Formula & Case & Theory & Remark & Result \\
\hline
fcc Cu(111) / Rh2Si-terminated MnP-type RhSi(101) junction & bottom layer named first, 20:4 surface-cell coincidence, residual strain ≤ 1.8%, close-packed rows at 10° to those of the preceding crystal & DFT-r2SCAN & an idealized interface & interplanar distance across the Cu/RhSi interface (Cu lower, RhSi upper) 2.25 angstrom; shortest Cu-Si distance between the lower Cu and the upper RhSi 2.35 angstrom; shortest Cu-Rh distance between the lower Cu and the upper RhSi 2.43 angstrom \\
hcp Ru(0001) / D022 Al3Hf(112) junction & bottom layer named first, 14:3 surface-cell coincidence, residual strain ≤ 2.9%, close-packed rows at 25° to those of the preceding crystal & DFT-r2SCAN & an idealized interface & interplanar distance across the Ru/Al$_3$Hf interface (Ru lower, Al$_3$Hf upper) 2.22 angstrom; shortest Ru-Al distance between the lower Ru and the upper Al$_3$Hf 2.41 angstrom; shortest Ru-Hf distance between the lower Ru and the upper Al$_3$Hf 2.48 angstrom \\
the fcc Cu(111) / 2 atomic planes of hcp Ru(0001) / fcc Cu(111) junction & listed from the bottom up, coherent, strained by up to 6.5%, close-packed rows parallel, the two leads aligned & DFT-r2SCAN & an idealized interface; a layer is distorted or partly rebuilt & interlayer distance between the lower Cu and Ru 2.32 angstrom; minimum Cu–Ru separation between Ru and the underlying Cu 2.55 angstrom \\
CsCl-type NiAl(110) / one sheet of 2H-MoS2 / CsCl-type NiAl(110) junction & listed from the bottom up, matched at 9:12:9 surface cells, strained by up to 1.7%, each crystal's close-packed rows turned from the last one's by 14° then 14°, taking the sheet's zigzag rows & r²SCAN+rVV10 & an idealized interface & interlayer spacing (between the 2H-MoS2 and the upper NiAl) 2.37 Å; shortest S-Al distance (between the 2H-MoS2 and the upper NiAl) 2.46 Å; shortest S-Ni distance (between the 2H-MoS2 and the upper NiAl) 2.24 Å \\
fcc Ir(111)/TaN(111)/fcc Ir(111) junction with 11 atomic layers of Ta-terminated rock-salt TaN & bottom-up layer order, 4:3:4 surface meshes in the common cell, largest strain 0.7%, in-plane misorientation of close-packed rows 30° between layers 1 and 2 and 30° between layers 2 and 3, twinned electrodes & DFT-r2SCAN & an idealized interface & interlayer separation, lower iridium to TaN 2.22 angstrom; shortest Ir-N contact at the bottom TaN-on-Ir interface 3.56 angstrom; shortest Ir-Ta contact at the bottom TaN-on-Ir interface 2.47 angstrom \\
Ti-terminated C49 TiSi2(010) / 7 atomic planes of N-terminated rock-salt TiN(111) / Ti-terminated C49 TiSi2(010) junction & bottom-up layer order, 3:5:3 surface-cell ratio, up to 2.2% applied strain, close-packed rows parallel & DFT-r2SCAN & an idealized interface; a lower structure may exist & interlayer spacing at the bottom TiSi$_2$/TiN interface 1.26 angstrom; closest Si-N approach between the lower TiSi$_2$ and the TiN 1.77 angstrom; closest Si-Ti approach between the lower TiSi$_2$ and the TiN 3.01 angstrom; closest Ti-N approach between the lower TiSi$_2$ and the TiN 2.01 angstrom; shortest Ti-Ti distance (between the lower TiSi2 and the TiN) 2.85 Å \\
C40 VSi2(0001) / 4 atomic planes of hcp Ru(0001) / C40 VSi2(0001) junction & bottom-up layer order, 1:3:1 surface-cell ratio, up to 2.2% applied strain, close-packed rows parallel & DFT-r2SCAN & an idealized interface & interlayer spacing (between the lower VSi2 and the Ru) 2.07 Å; minimum Si-Ru distance between the bottom VSi$_2$ layer and the Ru layer 2.47 angstrom; minimum V-Ru distance between the bottom VSi$_2$ layer and the Ru layer 2.62 angstrom \\
C54 TiSi2(001) / 4 atomic planes of bcc Ta(110) / bcc Mo(110) junction & stack read upward, surface cells matched 6:15:16, imposed strain up to 4%, close-packed-row misorientation 1° at the first interface and 0° at the second, lattice constants increasing from a to c & DFT-r2SCAN & an idealized interface & d$_{interlayer}$ (Ta/top Mo) 2.34 angstrom; smallest Ta–Mo nearest-neighbor distance at the interface with the upper Mo 2.72 angstrom \\
fcc Cu(001) / Al-terminated CsCl-type NiAl(001) junction & bottom layer named first, 5:4 surface-cell coincidence, residual strain ≤ 0.7%, close-packed rows at 27° to those of the preceding crystal & DFT-r2SCAN & an idealized interface & interplanar distance across the Cu/NiAl interface (Cu lower, NiAl upper) 2.06 angstrom; shortest Cu-Al distance between the lower Cu and the upper NiAl 2.40 angstrom; shortest Cu-Ni distance between the lower Cu and the upper NiAl 3.21 angstrom \\
Mo(110)–Rh(111) contact (bcc Mo, fcc Rh) & bottom layer named first, 9:11 surface-cell coincidence, residual strain ≤ 2.2%, close-packed rows at 5° to those of the preceding crystal & DFT-r2SCAN & an idealized interface & interfacial separation between the underlying Mo and the overlying Rh 2.20 angstrom; smallest nearest-neighbour Mo–Rh separation between the lower molybdenum and upper rhodium crystals 2.57 angstrom \\
B1-TaN(111)/fcc-Rh(111) interface with Ta-terminated TaN & bottom layer named first, 3:4 surface-cell coincidence, residual strain ≤ 0.1%, close-packed rows at 30° to those of the preceding crystal & DFT-r2SCAN & an idealized interface & interlayer spacing (between the lower TaN and the upper Rh) 2.16 Å; shortest N-Rh nearest-neighbor distance across the Rh-on-TaN interface 3.53 angstrom; shortest Ta-Rh nearest-neighbor distance across the Rh-on-TaN interface 2.41 angstrom \\
hcp Ru(0001) / 12 atomic planes of O-terminated rutile RuO2(100) / hcp Ru(0001) junction & bottom-up layer order, 12:5:12 surface-cell ratio, up to 3% applied strain, close-packed rows parallel & DFT-r2SCAN & an idealized interface; a layer is distorted or partly rebuilt; a lower structure may exist & interlayer separation, lower ruthenium to RuO$_2$ 1.57 angstrom; shortest Ru-O contact at the bottom RuO$_2$-on-Ru interface 1.99 angstrom; shortest Ru-Ru distance (between the lower Ru and the RuO2) 2.51 Å \\
(110)/(110) interface of body-centered cubic molybdenum and Os$_2$Al$_3$-type Ru$_2$Al$_3$ & bottom layer named first, 13:3 surface-cell coincidence, residual strain ≤ 2.3%, close-packed rows at 1° to those of the preceding crystal & DFT-r2SCAN & an idealized interface & interplanar distance across the Mo/Ru$_2$Al$_3$ interface (Mo lower, Ru$_2$Al$_3$ upper) 2.32 angstrom; shortest Mo-Al distance between the lower Mo and the upper Ru$_2$Al$_3$ 2.61 angstrom; shortest Mo-Ru distance between the lower Mo and the upper Ru$_2$Al$_3$ 2.47 angstrom \\
the C11b WSi2(110) / 7 atomic planes of N-terminated rock-salt TiN(111) / C11b WSi2(110) junction & listed from the bottom up, matched at 3:7:3 surface cells, strained by up to 1%, each crystal's close-packed rows turned from the last one's by 19° then 19° & DFT-r2SCAN & an idealized interface & interlayer spacing at the bottom WSi$_2$/TiN interface 1.65 angstrom; closest Si-N approach between the lower WSi$_2$ and the TiN 1.82 angstrom; closest Si-Ti approach between the lower WSi$_2$ and the TiN 2.96 angstrom; closest W-N approach between the lower WSi$_2$ and the TiN 2.09 angstrom; closest W-Ti approach between the lower WSi$_2$ and the TiN 2.82 angstrom \\
fcc Ir(111) / one sheet of 2H-MoS2 / fcc Ir(111) junction & listed from the bottom up, matched at 4:3:4 surface cells, strained by up to 0.7%, each crystal's close-packed rows turned from the last one's by 30° then 30°, the two leads aligned, taking the sheet's zigzag rows & r²SCAN+rVV10 & an idealized interface & interlayer spacing (between the lower Ir and the 2H-MoS2) 2.28 Å; shortest Ir-S distance (between the lower Ir and the 2H-MoS2) 2.36 Å; shortest Ir-Mo distance (between the lower Ir and the 2H-MoS2) 3.87 Å \\
fcc Cu(111) / 3 atomic planes of hcp Ti(0001) / 7 atomic planes of N-terminated rock-salt TiN(111) / fcc Cu(111) junction & listed from the bottom up, matched at 13:9:9:13 surface cells, strained by up to 2.1%, each crystal's close-packed rows turned from the last one's by 14° then 0° then 14°, the two leads aligned & DFT-r2SCAN & an idealized interface & interlayer distance between the lower Cu and Ti 2.26 angstrom; minimum Cu–Ti separation between Ti and the underlying Cu 2.45 angstrom \\
the bcc Mo(110) / 4 atomic planes of bcc Ta(110) / bcc Mo(110) junction & listed from the bottom up, strained by up to 3.1%, close-packed rows parallel & DFT-r2SCAN & an idealized interface & d$_{interlayer}$ (Ta/top Mo) 2.27 angstrom; smallest Ta–Mo nearest-neighbor distance at the interface with the upper Mo 2.77 angstrom \\
hcp Ti(0001) / C54 TiSi2(001) junction & stack reads bottom to top, 19-to-7 surface-cell matching with strain ≤ 0.9%, crystal-to-crystal rotation of close-packed rows 11°, lattice constants a < b < c & DFT-r2SCAN & an idealized interface & interplanar distance across the Ti/TiSi$_2$ interface (Ti lower, TiSi$_2$ upper) 2.19 angstrom; shortest Ti-Si distance between the lower Ti and the upper TiSi$_2$ 2.56 angstrom; shortest Ti-Ti distance (between the lower Ti and the upper TiSi2) 2.73 Å \\
bcc Mo(110) / 6 atomic planes of O-terminated monoclinic MoO2(010) / bcc Mo(110) junction & stack listed bottom to top, 12:3:12 surface unit cells, maximum strain 2.8%, twist between close-packed rows of successive crystals 12° then 12° & DFT-r2SCAN & an idealized interface; a layer is distorted or partly rebuilt; a lower structure may exist & spacing between the terminal MoO$_2$ plane and the first plane of the upper Mo 1.30 angstrom; minimum O-Mo distance at the interface between the MoO$_2$ and the upper Mo 2.02 angstrom; shortest Mo-Mo distance (between the MoO2 and the upper Mo) 2.59 Å \\
fcc Cu(111) / one sheet of graphene / hcp Ru(0001) junction & listed from the bottom up, matched at 16:16:13 surface cells, strained by up to 1.8%, each crystal's close-packed rows turned from the last one's by 0° then 14°, taking the sheet's zigzag rows & r²SCAN+rVV10 & an idealized interface & interlayer spacing (between the graphene and the upper Ru) 2.37 Å; shortest C-Ru distance (between the graphene and the upper Ru) 2.21 Å \\
Al-terminated θ-CuAl2(110) / 7 atomic planes of N-terminated rock-salt TiN(111) / Al-terminated θ-CuAl2(110) junction & stack listed bottom to top, 7:19:7 surface unit cells, maximum strain 1.8%, twist between close-packed rows of successive crystals 10° then 10° & DFT-r2SCAN & an idealized interface; a layer is distorted or partly rebuilt; a lower structure may exist & interlayer spacing at the bottom CuAl$_2$/TiN interface 1.04 angstrom; closest Al-N approach between the lower CuAl$_2$ and the TiN 1.87 angstrom; closest Al-Ti approach between the lower CuAl$_2$ and the TiN 2.77 angstrom; closest Cu-N approach between the lower CuAl$_2$ and the TiN 2.01 angstrom; closest Cu-Ti approach between the lower CuAl$_2$ and the TiN 2.85 angstrom \\
3-atomic-layer Ta-terminated rock-salt TaN(111) interlayer between two C11b-type MoSi$_2$(110) slabs & stack listed bottom to top, 3:7:3 surface unit cells, maximum strain 3.3%, twist between close-packed rows of successive crystals 19° then 19° & DFT-r2SCAN & an idealized interface & interlayer spacing at the bottom MoSi$_2$/TaN interface 2.33 angstrom; closest Si-N approach between the lower MoSi$_2$ and the TaN 3.62 angstrom; closest Si-Ta approach between the lower MoSi$_2$ and the TaN 2.48 angstrom; closest Mo-N approach between the lower MoSi$_2$ and the TaN 3.81 angstrom; closest Mo-Ta approach between the lower MoSi$_2$ and the TaN 2.67 angstrom \\
fcc Cu(111)/TaN(111)/fcc Cu(111) junction with 7 atomic layers of N-terminated rock-salt TaN & stacking sequence from the bottom, 13:9:13 surface-cell match, coherency strain at most 1.5%, relative azimuthal rotation of close-packed rows between neighbours 14° then 14°, untwinned leads of identical orientation & DFT-r2SCAN & an idealized interface; a layer is distorted or partly rebuilt & interlayer separation, lower copper to TaN 1.86 angstrom; shortest Cu-N contact at the bottom TaN-on-Cu interface 1.97 angstrom; shortest Cu-Ta contact at the bottom TaN-on-Cu interface 2.96 angstrom \\
fcc-Rh(111)/bcc-Ta(110)/fcc-Rh(111) double interface enclosing 2 atomic planes of Ta & stacking sequence from the bottom, 11:9:11 surface-cell match, coherency strain at most 0.4%, relative azimuthal rotation of close-packed rows between neighbours 5° then 5°, untwinned leads of identical orientation & DFT-r2SCAN & an idealized interface & d$_{interlayer}$ (Ta/top Rh) 2.20 angstrom; smallest Ta–Rh nearest-neighbor distance at the interface with the upper Rh 2.58 angstrom \\